Ba₃Sr₃S₂Te₂Se₂ (space group #10)
functional: SevenNet-0 (machine-learned potential)
bulk modulus: 37 GPa

Pd₃Zn₂O₈ (space group #12)
functional: DFT (PBEsol)
bulk modulus: 143 GPa

BaO (barium oxide) (space group #216)
functional: DFT (PBEsol)
bulk modulus: 55 GPa
experiment: BaO (6-coordinated, Fm-3m): bulk modulus 66.2 GPa

ordered Hg₂NI₀.₅Cl₀.₅ (space group #194)
functional: DFT (PBEsol)
bulk modulus: 58 GPa

Ni5Cu2Au2 (space group Immm)
functional: MACE-MPA-0 (machine-learned potential)
bulk modulus: 157 GPa

Co₄NiCu₂ (space group #166)
functional: EAM (force field)
bulk modulus: 155 GPa

Ga₄PBiSb₂ (space group #111)
functional: PET-OMat-S (machine-learned potential)
bulk modulus: 46 GPa

Y3MnAl3SiGe (space group P-6)
functional: DFT (PBEsol)
bulk modulus: 96 GPa

BaSrAg4Sn2S4Se4 (space group P2)
functional: PET-OMAD-S (machine-learned potential)
bulk modulus: 38 GPa

RbTlI₂ (space group #166)
functional: DFT (PBEsol)
remark: doubtful: it relaxed to a cell whose proportions differ from the given one's by over 8%
bulk modulus: 14 GPa

Li2Si3GeAs6 (space group P1)
functional: PET-MAD-S 1.6 (machine-learned potential)
bulk modulus: 50 GPa

ordered In₀.₂₅Al₀.₇₅As₀.₅Sb₀.₅ (space group #35)
functional: DFT (PBEsol)
bulk modulus: 58 GPa